Computed values

| crystal | system | theory | remark | result |
|---|---|---|---|---|
| β-Si3N4(0001) with 6.0 F and 6.0 NH per nm² | reaction Si* + F* + iPrOH(g) → Si(OiPr)* + HF(g) at a top Si atom (originally bonded to 3 N and 1 F), 1.50 nm² cell | ωB97M-V//r²SCAN+rVV10 | not checked against measurements | ΔE$_{uptake}$ of the ligand 0.16 eV |
| gaseous Sc(iPr)Cl2 | name: dichloro(isopropyl)scandium | binary-encounter-Bethe (BEB) theory on G0W0 levels//ωB97X-D3(BJ) | not checked against measurements | peak total electron-impact ionisation cross-section 19.6 Å²; electron energy E$_{max}$ at peak ionization cross section 70 eV |